Calculated properties

Mo(C6H6)(CO)3* → Mo(CO)3* + C6H6* on Mo(110) precovered with 11.4 O atoms/nm² (1.75 nm² cell) was studied in RPBE//rev-vdW-DF2 (remark: the layer rearranges into a higher form than its reference, and a lower one may exist; the layer has a lower arrangement that the search missed; the surface itself rearranges; only an estimate, as no saddle converged), where its reverse activation barrier from the separately adsorbed products equals 2.25 eV.
the elementary step CO2* → CO* + O* on O-covered Ru(10-15) with 8.9 preadsorbed O atoms per nm² (1.35 nm² cell) was studied in optB88-vdW//rev-vdW-DF2 (remark: the same calculation in rev-vdW-DF2 missed its lab check on clean surfaces' barriers; the layer rearranges into a higher form than its reference, and a lower one may exist; the barrier may be too high, as the path starts above the reactants' lowest state; the search may have missed a lower arrangement of the layer), where its reverse activation barrier from the separately adsorbed products equals 0.78 eV.